Simulation summary

Calculations on Ca-Hf co-doped h-BN-like GaN (16.7% Ca, 16.7% Hf of cation sites), constrained to be planar (epitaxially strained to the (0001) plane of the wurtzite phase at -2% biaxial strain, single Ga32Ca8Hf8N48 SQS) with r2SCAN+rVV10 yield an ECN(Ga) of 3.2, an average length of bonds to Ga of 1.860 Å, an ECN(Ca) of 4.0, an average length of bonds to Ca of 2.239 Å, an ECN(Hf) of 4.2 and an average length of bonds to Hf of 2.056 Å.

Calculations on Be+Zr co-substituted GaN in the zinc blende structure (cation site fractions: Be 4.17%, Zr 4.17%) (zero stress, one Ga44Be2Zr2N48 special quasirandom structure (SQS)) with r2SCAN+rVV10 yield an ECN(Ga) of 4.0, an average length of bonds to Ga of 1.945 Å, an ECN(Zr) of 4.0, an average length of bonds to Zr of 2.051 Å, an ECN(Be) of 4.0 and an average length of bonds to Be of 1.824 Å.